DFT results

## (100)-oriented Hf2NbCN2 surface (No. 107), 9.5 Å film
vdW-DF3-opt1 results
work function: 3.74 eV

## NiCuIn4 (No. 123)
PET-OMat-S (machine-learned potential) results
shear modulus (Hill average): 28.18 GPa
Young's modulus (Hill average): 73.29 GPa
elastic constant C11: 99.14 GPa
elastic constant C12: 45.96 GPa
elastic constant C13: 40.55 GPa
elastic constant C33: 99.07 GPa